Calculated properties

Pd₃Te₄ (#227); DFT (r2SCAN); root mean square Fermi speed 0.46 ×10⁶ m/s; coupling weighted logarithmic mean phonon energy 10 meV; coupling weighted root mean square phonon energy 13 meV; lambda times mean square phonon energy 80 meV²; phonon energy below which half of lambda lies 11 meV; highest phonon energy 24 meV
ScRhSb (#216); DFT (r2SCAN); root mean square Fermi speed 0.42 ×10⁶ m/s; coupling weighted logarithmic mean phonon energy 16 meV; coupling weighted root mean square phonon energy 18 meV; lambda times mean square phonon energy 160 meV²; phonon energy below which half of lambda lies 18 meV; highest phonon energy 30 meV
SrIrGe3 (I4mm); DFT (r2SCAN); root mean square Fermi speed 0.64 ×10⁶ m/s; coupling weighted logarithmic mean phonon energy 14 meV; coupling weighted root mean square phonon energy 16 meV; lambda times mean square phonon energy 110 meV²; phonon energy below which half of lambda lies 14 meV; highest phonon energy 31 meV
SrPtSb (P-6m2); DFT (r2SCAN); root mean square Fermi speed 0.72 ×10⁶ m/s; coupling weighted logarithmic mean phonon energy 8.3 meV; coupling weighted root mean square phonon energy 10 meV; lambda times mean square phonon energy 56 meV²; phonon energy below which half of lambda lies 7.3 meV; highest phonon energy 24 meV
SrRhGe₃ (#107); DFT (r2SCAN); root mean square Fermi speed 0.63 ×10⁶ m/s; coupling weighted logarithmic mean phonon energy 14 meV; coupling weighted root mean square phonon energy 16 meV; lambda times mean square phonon energy 120 meV²; phonon energy below which half of lambda lies 14 meV; highest phonon energy 30 meV